Calculated properties

Q: What does r2SCAN give for the (11-20) surface of V2ZnN in R-3m (7.1 Å film)?
A: The avg. NN distance rNN is 2.092 Å, the film thickness (nucleus to nucleus) is 6.075 Å and the shortest interatomic distance is 1.850 Å.

Task: estimate the PBEsol result for a neutral In(i) center in monoclinic BaMg4In8 in C2/m, #12 (simulation box of 26 atoms).
Answer: largest displacement of a host atom 1.888 Å

Q: What does r2SCAN+D3(BJ)-ATM give for a neutral S(Te) center (site 2 of 3) in trigonal ordered NbWS2.5Te1.5 in P3m1, #156 (36-site supercell, all Δμ = 0 relative to the elemental phases)?
A: The E_f is -1.53 eV.

Q: What does r2SCAN+rVV10+SOC give for orthorhombic ScIn2N3 in Immm, #71?
A: The formation energy per atom is -0.73 eV/atom.

Q: What does LDA give for a (0 1 0) slab of orthorhombic SrPdNiGa5 in Imm2, #44 (17.8 Å thick)?
A: The work function Φ is 3.92 eV.

Q: What does PET-OMAD-S (machine-learned potential) give for a (0 1 0) slab of monoclinic PbCd3S4 in Cm, #8 (8.4 Å thick)?
A: The surface energy per unit area is 0.33 J/m2.

Q: What does r2SCAN give for vanadium incorporated on the Y sublattice (site 2 of 2) in tetragonal YSi3 in I4/mmm, #139 (sublattice concentration 1/8)?
A: The a-axis length is 7.172 Å, the c lattice constant is 10.81 Å, the ⟨d⟩ from the doped site to its 12 NNs is 3.031 Å and the change in average atomic volume is -1.587 %.

Q: What does r2SCAN give for a neutral V(Ti) center in hexagonal TiSiO4 in P63mc, #186 (simulation box of 36 atoms)?
A: The calculated largest energy gap near the Fermi level is 2.166 eV and the calculated gap between the highest occupied and lowest unoccupied levels is 0.000 eV.

Task: estimate the r2SCAN result for Ga7PAs4Sb2 in C2.
Answer: a-axis length 5.775 Å, b 40.35 Å and c lattice constant 4.084 Å

Q: What does r2SCAN give for tetragonal Rh3CuGa4 in P4/mmm, #123?
A: The a-axis length is 3.003 Å, the c lattice constant is 11.97 Å, the density ρ is 10.01 g/cm^3, the avg. NN distance rNN is 2.593 Å and the average distance from Cu to its 8 nearest neighbors is 2.571 Å.

Task: estimate the r2SCAN result for a (1 0 0) slab of tetragonal InP in P42/mnm, #136 (7.2 Å thick).
Answer: surface energy per unit area 0.48 J/m2
In experiments on InP (F-43m), the surface energy is 0.86 J/m² ((110) face, fracture surface energy).

Task: estimate the r2SCAN result for a (110) film of Co2Pt (about 7 Å thick ({100} on the underlying cubic axes), with Rh for the outermost Co) (remark: doubtful).
Answer: work function Φ 5.14 eV

Task: estimate the r2SCAN-L result for trigonal Ba3CaFe2O9 in P-3m1, #164.
Answer: maximum atom-resolved spin moment 2.229 Bohr magnetons

Q: What does PBEsol give for hexagonal Ca2RhZn3 in P63/mmc, #194?
A: The lowest zone-center optical phonon frequency (negative if imaginary) is 89.35 cm-1.

Q: What does HISS give for a (1 0 0) slab of tetragonal Ni6SiS2 in I4mm, #107 (6.9 Å thick)?
A: The work function Φ is 5.01 eV.

Task: estimate the LDA result for a (0 1 0) slab of monoclinic ZrTiTe3 in P21/m, #11 (7.6 Å thick).
Answer: electron affinity 4.67 eV